Mg2SnSiN4 (#82), (001) in-plane biaxial strain of -3%; HSE06; theoretical smallest direct gap 3.802 eV
BaSrMg4O6 (#12); evGW0@PBEsol; theoretical smallest direct gap 4.569 eV
HgGaBr4 (#2), (001) in-plane biaxial strain of +4.5%; HSE06+D3; theoretical smallest direct gap 3.518 eV; strain energy E_s 4.058 meV per atom; average in-plane normal stress (+ tensile, − compressive) 0.418 GPa
InAl4As4Sb (#160), (0001) in-plane biaxial strain of +0.5%; HSE06; theoretical smallest direct gap 1.300 eV; direction-averaged hole mass m_h (harmonic mean) 0.261 mₑ; strain energy E_s 0.552 meV per atom; average in-plane normal stress (+ tensile, − compressive) 0.724 GPa
PbSrTi2O6 (#123), at p = 6 GPa; r²SCAN; theoretical smallest direct gap 2.525 eV
YCuSTe (#14), +0.75% [010]/[100] shear strain; r2SCAN-L; theoretical smallest direct gap 0.715 eV
Al3Se2S (#156); HSE06+D3(BJ); theoretical smallest direct gap 3.152 eV; direction-averaged hole mass m_h (harmonic mean) 0.468 mₑ
theta-Al2O3 (#12), +3.38% [100]/[010] shear strain; LDA; theoretical smallest direct gap 4.959 eV; vs lab value: unstrained Al2O3 (hR10, R-3c): band gap = 8.7 eV (ceramic, >99% purity)
CaB2O4 (#66); LDA; theoretical smallest direct gap 5.374 eV
Ba2Hg4Si3GeO14 (#6); HSE06; theoretical smallest direct gap 2.582 eV
NbNO2F6 (C2/m), at 1.5 GPa; MN15-L; theoretical smallest direct gap 5.135 eV
GaB4AsSb4 (#8); PBEsol (remark: doubtful: the gap is so narrow that the bands may be crossed or inverted); theoretical smallest direct gap 0.240 eV
C6H4F8N2O6 (#2), at p = 0.5 GPa; rVV10; theoretical smallest direct gap 4.233 eV
Be2BO3H (R-3c); HSE06; theoretical smallest direct gap 7.759 eV; direction-averaged hole mass m_h (harmonic mean) 1.435 mₑ
AgBC4N4 (#215), at p = 1.5 GPa; PBEsol; theoretical smallest direct gap 4.236 eV
C6H18B3Cl6N3Pb3 (#161); DD-RSH-CAM; theoretical smallest direct gap 5.889 eV
Sc2TaNbO8 (#30); PBEsol; theoretical smallest direct gap 3.086 eV
In2SnCl4 (#12); DD-RSH-CAM; theoretical smallest direct gap 3.440 eV
GaCuS2 (R-3m); B1WC; theoretical smallest direct gap 2.537 eV; vs lab value: GaCuS2 (chalcopyrite, I-42d): band gap = 2.4 eV (direct)
ZrGeO4 (#125), (001) in-plane biaxial strain of +2%, no out-of-plane cell relaxation; evGW0@r2SCAN; theoretical smallest direct gap 5.446 eV
LiFeS2 (#122); HSE06; theoretical smallest direct gap 2.672 eV; largest on-site spin moment 3.778 μB
C2Br6Se (#11), at p = 3 GPa; evGW0@r2SCAN; theoretical smallest direct gap 2.099 eV
C2HCl5 (#62), uniaxial ε_[001] = +2.4%, ε_⊥ = 0; SCAN0; theoretical smallest direct gap 7.226 eV
PtHgF6 (R-3), -0.8% uniaxial strain along [0001]; r²SCAN; theoretical smallest direct gap 2.274 eV